First-principles data

bismuth indium sulfide Bi4InS7 (space group Cm), (001) surface plane, Bi termination above S and, on the other side, S termination above Bi by r2SCAN+rVV10 → average surface energy 0.34 J/m^2, mean surface stress (fxx + fyy)/2 (tension positive) 0.3 N/m
titanium tin sulfide TiSnS4 (space group P2/m) by hybrid DFT (HSE06) → calculated Eg (monolayer) 0.88 eV
Nd2CuO4-type La2PdO4, (103) surface plane, a half layer of O termination above O and La by DFT (r2SCAN) → shift of the outer O atoms toward the vacuum, relative to the slab midplane -0.37 angstrom
indium gallium zinc oxide InGaZnO4 (space group P2/m), Vac_Ga-Sn_In associate, atomically ordered alloy by DFT (r2SCAN) → metastable acceptor ionization energy (0/-) 0.39 eV
Ag2VO(P2O7) (space group P21/c), (100) surface plane, O (out of AgO) termination above Ag (out of AgO) and OP, from the bulk band edges by r2SCAN+U → conduction band minimum below the vacuum level 4.81 eV
Y2MoO3(SeO3)3 (space group P-1), Zr on Y's site, site 2i at 0.2 0.18 0.17 by r2SCAN with HSE06 band edges (remark: further charges may be stable) → (+/0) defect level above the top of the valence band 3.21 eV, donor ionization energy (+/0) 0.98 eV
aluminum selenide Al2Se3 (space group Cc), point defect N_Se, Wyckoff site 4a, (x, y, z) = (0.16, 0.08, 0.38), atomic chemical potentials minimizing the defect formation energy by r2SCAN+rVV10 with HSE06 band edges (remark: further charges may be stable) → formation energy with the Fermi level at midgap 1.06 eV
olivine-type Tm2ZnS4, (001) surface plane, Zn termination above a half layer of S, S and 4 Tm by DFT (r2SCAN) → surface energy σ 0.79 J/m^2